Computed values

When the band of the antisymmetric Si-O stretch of OH bonded to Si (mixed with the bend of OH bonded to Si; Si-O stretch of OH bonded to Si; one mode per cell) on OH-terminated amorphous SiO$_{2}$ (4.1 OH nm⁻²) (lateral cell size 1.5 nm²) is calculated with HSE06-D3(BJ) (remark: such values missed their lab check in r2SCAN+rVV10; one small patch, and a learned potential made the glass), the harmonic normal-mode frequency is 1053 1/cm.

We ran PBEsol at r2SCAN's lattice on a nitrogen–vacancy defect pair (NO–VY) in C-type yttrium oxide (charge +4, C1 symmetry, local vibrational mode: the highest of 6, mainly a stretch of O-N) (remark: its lab check passed, but had no case like this) and found that its mode frequency (harmonic) is 1437 1/cm.

When the band of the bend of NH bonded to C and two Co (the 3rd highest in wavenumber of 3 such; one mode per cell) at the reacting site after the step aniline → NHPh* + H* (aniline dissociates at a bond to H) on bare Co(0001) surface (lateral cell size 0.8 nm²) is calculated with r2SCAN+rVV10 (remark: such values missed their lab check in r2SCAN+rVV10; the product may have lower forms), the harmonic normal-mode frequency is 684 1/cm.

We ran HSE06 at r2SCAN's lattice on a silicon–nitrogen defect pair (Si$_{\mathrm{Ga}}$–N$_{\mathrm{i}}$) in alpha-gallium nitride (charge +1, Cs symmetry, local vibrational mode: the 2nd highest of 11, shared by the defect's N and Si) and found that its mode frequency (harmonic) is 896 1/cm.

We ran rev-vdW-DF2 on the band of the antisymmetric N-H stretch of hydrogen-bonded NH2 bonded to Ru and Si (one mode per cell) at the reacting site after the step Ru(dmbd)(CO)3 → Ru(dmbd)(CO)2* + CO (dmbd = 2,3-dimethylbutadiene) on β-Si$_{3}$N$_{4}$(0001) functionalized with NH$_{2}$ at 6.0/nm² and NH at 6.0/nm² (lateral cell size 1.5 nm²) (remark: such values missed their lab check in r2SCAN+rVV10; the product may have lower forms) and found that its harmonic normal-mode frequency is 3370 1/cm.

When an aluminum–hafnium defect pair (AlLa–HfLa) in A-type lanthanum oxide (charge -1, C1 symmetry, local vibrational mode: the 3rd highest of 4 found about its light atoms, mostly of atoms other than the defect's Al) is calculated with HSE06 at r2SCAN's lattice (remark: its lab check passed, but had no case like this), the mode frequency (harmonic) is 666 1/cm.

We ran PBEsol on the band of the rock of CH3 bonded to Al (mixed with the bend of OH bonded to two Al; the lower in wavenumber of 2 such; one mode per cell) at the reacting site after the step O-SiMe3* + AlMe3 → O-AlMe2* + SiMe4 (earlier: SiMe3(NMe2) binds at O-H and loses NMe2 as HNMe2) on hydroxylated α-Al$_{2}$O$_{3}$(0001) with a bridging OH density of 15.3 nm⁻² (lateral cell size 1.4 nm²) (remark: such values missed their lab check in r2SCAN+rVV10; the product may have lower forms; less sure, as it couples to atoms that were held) and found that its harmonic normal-mode frequency is 619 1/cm.

When the band of the symmetric Ti-Cl stretch of Cl bonded to Rh and Ti (mixed with the Rh-Cl stretch of Cl bonded to Rh and Ti; one mode per cell) at the reacting site after the step TiCl4 → TiCl3* + Cl* on bare Rh(111) surface (lateral cell size 1.0 nm²) is calculated with PBEsol (remark: such values missed their lab check in r2SCAN+rVV10; the product may have lower forms), the harmonic normal-mode frequency is 320 1/cm.